First-principles data

According to r²SCAN+rVV10, averaged at 300 K, cation-ordered wurtzite WZn₃N₄ has a mean hole mass of 1.53 mₑ.